First-principles data

At the rev-vdW-DF2 level, the band of the symmetric Si-Cl stretch of Cl bonded to Si (mixed with the Si-Si stretch of SiH bonded to two Cl and Si; one mode per cell) at the reacting site after the step SiH2Cl2(g) → SiHCl2* + H* (at two bonded surface atoms (bare Si and bare Si)) on H-terminated Si(110) (apart from the reaction site) (1.3 nm² cell) (remark: not checked against measurements; the product may have lower forms) shows an infrared band strength per cell for out-of-plane polarisation of 27 km/mol. According to DFT (PBEsol), the band of the bend of OH bonded to Si (the 2nd highest in wavenumber of 3 such; one mode per cell) at the reacting site after the step O-H* + SiMe2(NMe2)2 → O-SiMe(NMe2)2* + CH4 on α-cristobalite SiO2(101) with 4.9 single silanols per nm² (1.6 nm² cell) (remark: not checked against measurements; the product may have lower forms; rough, from few k-points) has a per-cell infrared absorption intensity summed over x and y in the surface plane of 18 km/mol. At the rev-vdW-DF2 level, the band of the Si-N stretch of NH2 bonded to Hf and Si (mixed with the motion of the slab's own bonds; 4 modes per cell) at the reacting site after the step N-H* + Hf(OMe)4 → N-Hf(OMe)3* + MeOH on β-Si3N4(0001) with 6.0 NH2 and 6.0 NH per nm² (1.5 nm² cell) (remark: not checked against measurements; the product may have lower forms) shows an infrared band strength per cell for out-of-plane polarisation of 230 km/mol.